Formula, Symmetry, Case, Functional, Remark, Result
amorphous Si3N4 with 4.3 F and 4.3 NH per nm², -, "C atom (bonded to 3 H and Al; one of 2 alike) of intact adsorbed AlMe2Cl, coverage 0.86 per nm²", PBEsol ΔSCF on r2SCAN+rVV10 geometries, "not checked against measurements; one small patch, and a learned potential made the glass; the surface is metastable, as it has a lower form", shift in C 1s binding energy from that of C bonded to 3 H and Al in gas-phase dimethylaluminum chloride (DMAC) -2.20 eV
anatase TiO₂ co-doped with 1 Y and 1 V on Ti sites per 16 formula units, -, "relaxed to zero stress, lowest-energy configuration sampled, SG P1, axes as in ideal anatase, a ≤ b", r2SCAN+rVV10, "this method missed its lab check; the cell is polar, so this may be a frozen ferroelectric's response", soft-mode frequency ωs in the a direction 257 cm-1; soft-mode wavenumber along b 249 cm-1; soft-mode frequency (E ∥ c) 313 cm-1; soft-mode fraction of the ionic dielectric constant along a 0.23; relative contribution of the soft mode to the lattice dielectric constant along b 0.40; ratio of the soft-mode dielectric strength to the ionic permittivity along c 0.14
amorphous In-Ga-Zn oxide (In:Ga:Zn = 5:1:6), -, "In atom (neighbours O at 2.06, 2.08, 2.11 and 2.26 Å; nearest metal In at 2.97 Å; 1.98 Å from the defect) at an O vacancy holding one H (charge 0; as H on metal; the missing O was bonded to 2 In and 2 Zn; nearest metals Zn at 1.9 Å, In at 2.0 Å, In at 2.0 Å, Zn at 2.3 Å and Zn at 3.1 Å)", LAK on r2SCAN geometries, a learned potential made the glass; it may ionize in a larger cell; this form is never the stable one in HSE06, spin-up minus spin-down s-electron count in the atomic PAW sphere 0.008 electrons; l = 1 projected spin population in the atom's PAW augmentation sphere 0.010 electrons; d-orbital spin population in the atom's PAW sphere 0.005 electrons
bare Ru(0001), -, "band of the umbrella of CH3 bonded to three Ru (one mode per cell) at the reacting site after the step SiMe3* → SiMe2* + Me* (earlier: SiMe3(NMe2) dissociates at its bond to NMe2), 1.0 nm² cell", rev-vdW-DF2, such values missed their lab check in r2SCAN+rVV10; the product may have lower forms, harmonic vibrational frequency 1146 cm-1
"NH₂/H-terminated GaN(101̄0) (one NH₂ on each surface Ga, one H on each surface N)", -, "band of the antisymmetric N-H stretch of weakly hydrogen-bonded NH2 bonded to Ga (one mode per cell) at the reacting site after the step N-H* + HfCl4 → N-HfCl3* + HCl, slab model with a cell area of 1.0 nm²", r2SCAN+rVV10, not checked against measurements; the product may have lower forms, out-of-plane IR intensity per cell 0.0 km/mol
zinc-blende ZnS(110) with 1 H₂S per top Zn (⅓ dissociated into SH and H), -, "surface S atom (bonded to H and Zn, and to Al of the adsorbate; donating an H bond to S; level with the adsorbate-free surface's top heavy atom; one of 2 alike) beside the adsorbed product of the step S-H* + AlMe3 → S-AlMe2* + CH4, at a coverage of 0.82/nm²", PBEsol ΔSCF on r2SCAN+rVV10 geometries, "its lab check passed, but had no case like this; the surface is metastable, as it has a lower form; the product may have lower forms", "S 2p3/2 BE (vs. E_vac of the adsorbate-free surface, one-point calibration to experiment) 167.19 eV; XPS chemical shift of S 2p3/2 from the substrate component 0.71 eV"
elementary step HCOOH* → HCO* + OH* on Mo(321) at an I precoverage of 5.4 nm⁻², -, periodic surface cell of 1.11 square nanometres, r2SCAN+rVV10//rev-vdW-DF2, "the same calculation in rev-vdW-DF2 missed its lab check on clean surfaces' barriers; the layer rearranges into a higher form than its reference, and a lower one may exist", "activation barrier relative to the adsorbed reactant 0.39 eV; reverse Ea relative to isolated adsorbed products 1.98 eV; change in transition-state energy from the clean surface, with both energies relative to the gas 1.39 eV"
baddeleyite (zirconium dioxide), -, "Mg–Nb defect pair (Mg_Zr–Nb_Zr), charge -2, spin 1/2, about C1 symmetry, nucleus: O with 1 Zr at 1.98 Å, 1 Nb at 1.99 Å and 1 Mg at 2.16 Å, 1.99 Å from the atom with the most spin", r2SCAN on HSE06 geometries, -, local spin population from Voronoi analysis 0.033 electrons
HfF₄(100) carrying one additional HfF₄ formula unit, -, "reaction Hf(OCH3)3* + F* + Si(CH3)3(OCH3)(g) → Hf(OCH3)4* + SiF(CH3)3(g) at the added Hf atom (originally bonded to 6 F), in-plane supercell area: 1.52 nm2", RPBE//r2SCAN+rVV10, not checked against measurements, ΔE of ligand uptake 0.65 eV
"AlN, layered hexagonal, buckling suppressed by constraint, cation-site dopants In (16.7%) and Gd (16.7%)", -, "zero stress, one Al₃₂In₈Gd₈N₄₈ special quasirandom structure (SQS)", LDA, not checked against measurements, a 3.461 Å; c-axis lattice parameter 4.484 Å
Ga₂O₃ glass, -, "reaction Ga-O + NH3 → Ga-NH2 + H-O of one molecule with one Ga-O bond, for cleavage of one 1.79 Å bond chosen for its low transition- and final-state energies, with attack on Ga bound to 4 O and the leaving O bridging 2 Ga at 103°", r2SCAN+rVV10, "barely checked against measurements; a learned potential made the glass; other bonds change too; probably about 0.2 eV too low, to judge by coupled cluster on molecules; the search is unsure in glasses with a metal; the attacked bond doesn't fully break; includes a lasting rearrangement of the glass", TS energy (relative to the isolated molecule and bare glass) -0.32 eV
wurtzite aluminum nitride, -, "Ag substitutional on Al, net spin moment: 1 μB for charge -1, 0 μB for charge -2", HSE06, "the carrier changes its orbital on the way; such barriers missed their lab check, and real ones can be far lower", "nonradiative electron capture barrier in the Marcus approximation, charge state -1 before capture 2.44 eV; Marcus hole-capture barrier, q = -2 1.25 eV"
clean anatase TiO₂(101) surface, -, "N atom (in C8H24N4Ta; bonded to 2 C and Ta) of the adsorbed product of the step Ta(NMe2)5 → Ta(NMe2)4* + NMe2*, at a coverage of 0.86/nm²", PBEsol ΔSCF on r2SCAN+rVV10 geometries, "its lab check passed, but had no case like this; the product may have lower forms", "N 1s BE (vs. E_vac of the adsorbate-free surface, one-point calibration to experiment) 404.09 eV"
gaseous tert-butanethiol (tBuSH), -, "C atom (bonded to 3 C and S), molecule in isolation", all-electron r2SCAN ΔSCF on r2SCAN+rVV10 geometries, -, C 1s core-level shift with respect to C bound to 4 H atoms in gaseous CH₄ 0.65 eV
gaseous WCl2Br, -, name: bromodichlorotungsten, G0W0@ωB97X-D3(BJ)//ωB97X-D3(BJ), not checked against measurements, "negative of the energy of occupied level 13 relative to vacuum, counted from the highest, degenerate levels grouped 25.1 eV"
"indium gallium oxide (amorphous, 2 In per 1 Ga)", -, "O atom (bonded to 2 In and 1 Ga; 2.72 Å from the defect) at an O vacancy with one H 2.8 Å away (charge -1; as H on metal; the missing O was bonded to 2 In and 2 Ga; the metals nearest to the vacant site are In at 1.8 Å, Ga at 1.9 Å, In at 2.2 Å, Ga at 2.5 Å and Ga at 3.6 Å)", HSE06 on r2SCAN geometries, "such values missed their lab check; a learned potential made the glass; metals trap two of the electrons, and in HSE06 such forms are almost never as stable as charge +1; includes a lasting rearrangement of the glass", ¹⁷O quadrupole coupling C_Q (eQV_zz/h) 3.93 MHz
substitutional S (on Si) at the (101) twin interface in Strukturbericht C54 TiSi₂, -, "1.24 solute atoms per nm², axes named a < b < c", r2SCAN, the solute's site lies off the boundary plane, "shortest S–Ti interatomic distance 2.43 Å; shortest S–Si interatomic distance 2.68 Å; Bader charge of the S solute -1.17 e; grain boundary expansion relative to the clean boundary, measured along the boundary normal 0.04 Å"
clean silicon (111) surface with its 2×2 adatom–rest-atom reconstruction, -, "C atom (in C2H6Ga; bonded to 3 H and Ga; one of 2 alike) of reacted GaMe3 (split into C2H6Ga (on Si) and CH3 (on Si)), at a coverage of 0.65/nm²", r2SCAN ΔSCF on r2SCAN+rVV10 geometries, "its lab check passed, but had no case like this; the real surface's full reconstruction is left out; other products may be lower", "C 1s BE (vs. E_vac of the adsorbate-free surface, one-point calibration to experiment) 288.70 eV"
copper dialuminide (CuAl₂), I4/mcm, "self-supporting film (orientation (101), thickness 1.12 nm), 18-atomic-layer slab, both surfaces Al-terminated, unrelaxed spacing of 0.34 Å to the subsurface Cu layer, ordered Cl adlayer (4.3 atoms/nm²) on the top surface, T = 300 K, transport along [11̄1̄]", RPBE on rescaled r2SCAN geometries, not checked against measurements; for the clean film: partly reconstructed from the ideal cut, ballistic conductance ratio G/G_clean (same crystallographic direction) 0.817
amorphous In-Ga-Zn oxide (In:Ga:Zn = 3:2:1), -, "Ga atom (neighbours O at 1.83, 1.83, 1.86 and 1.92 Å; nearest metal Zn at 2.90 Å; 2.47 Å from the defect) at interstitial H (charge +1; as a hydroxyl; nearest metals Ga at 2.5 Å, In at 2.6 Å, Ga at 2.6 Å, In at 2.7 Å and In at 2.8 Å)", LAK on r2SCAN geometries, such values missed their lab check; a learned potential made the glass, ⁷¹Ga quadrupolar coupling constant C_Q 20.4 MHz; η (EFG) 0.50
bare GaAs(110), -, "B atom (bonded to 3 Cl, and to As of the surface) of intact adsorbed BCl3, coverage 0.74 per nm²", HSE06 ΔSCF on r2SCAN+rVV10 geometries, "its lab check passed, but had no case like this", "B 1s BE (vs. E_vac of the adsorbate-free surface, one-point calibration to experiment) 196.93 eV"
amorphous 1:3:6 indium-gallium-zinc oxide, -, "O atom (bonded to 4 Zn; 2.82 Å from the defect) at interstitial H (charge -1; as H on metal; nearest metals Zn at 1.6 Å, Zn at 1.7 Å, Zn at 2.8 Å, Zn at 2.8 Å and Ga at 2.9 Å)", r2SCAN, such values missed their lab check; a learned potential made the glass; usually not the lowest form at this charge; includes a lasting rearrangement of the glass, ¹⁷O quadrupole coupling C_Q (eQV_zz/h) 3.77 MHz; η (EFG) 0.17
V_O + H near the interface of a-ZrO₂ on a-Al₂O₃, -, 0.6 Å from interface 1 on the amorphous ZrO₂ side, TASK, one site in one model; the passivant doesn't stay bonded at the defect; a nearby site is lower; a lower state of another sort isn't counted; includes a wider rearrangement of the stack; its depth differs with its charge; the same calculation in HSE06 missed its lab check, +3/+1 CTL referenced to the VBM of amorphous ZrO₂ 2.26 eV
zinc-blende GaSb, F-43m, "Sb on Ga's site, net spin 1 μB at charge +1 and 0 μB at charge 0", HSE06, such values missed their lab check, free-to-bound emission linewidth at 0 K (hole capture in charge state 0) 0.07 eV